First-principles data

Q: What does DFT (PBEsol) give for Ca1 Ga2 Ni1 Ru1 (No. 119)?
A: The atomic volume is 17 A^3/atom.

Q: What does MACE-MPA-0 (machine-learned potential) give for Cl2 Hg1 O2 Sn2 (No. 12)?
A: The atomic volume is 23 A^3/atom.

Task: estimate the r2SCAN meta-GGA result for Sc2 Sn1 Zn2 (No. 127).
Answer: atomic volume 19 A^3/atom

Q: What does PBEsol+D3(BJ) give for Ba1 Br3 Rb1 (No. 59)?
A: The atomic volume is 36 A^3/atom.

Task: estimate the SevenNet-0 (machine-learned potential) result for Co2 Ge2 Ni2 Pd2 Si1 (No. 6).
Answer: atomic volume 13 A^3/atom

Q: What does PET-OMAD-S (machine-learned potential) give for Ir2 Sn3 (No. 15)?
A: The atomic volume is 21 A^3/atom.

Task: estimate the SevenNet-0 (machine-learned potential) result for Ag5 Al6 Au3 (No. 38).
Answer: atomic volume 17 A^3/atom

Task: estimate the EAM (force field) result for ordered Mo₀.₂₅W₀.₇₅Pt₂ (No. 71).
Answer: atomic volume 16 A^3/atom

Q: What does GFN1-xTB (tight binding) give for Ge5C3 (I-42m)?
A: The atomic volume is 15 A^3/atom.

Q: What does SevenNet-l3i5 (machine-learned potential) give for Al2 Au2 La1 Zn1 (No. 164)?
A: The atomic volume is 20 A^3/atom.

Task: estimate the rVV10 result for S5 Se1 Sn3 (No. 157).
Answer: atomic volume 24 A^3/atom

Q: What does r2SCAN meta-GGA give for TiNbSi (P-62m)?
A: The atomic volume is 16 A^3/atom.